DFT results

At the RPBE//r2SCAN+rVV10 level, the ligand transfer F* + AlCl(CH3)2 → Cl* + AlF(CH3)2, which hands Cl to a top Si atom (originally bonded to 3 O and 1 F) on low-cristobalite SiO₂(101) with 4.9 F per nm² (1.63 nm^2 surface supercell) (remark: not checked against measurements; the by-product is still bonded) shows a reaction energy from the separated reactants to the adsorbed products, before desorption of 1.04 eV and a desorption energy of the volatile product of -0.73 eV.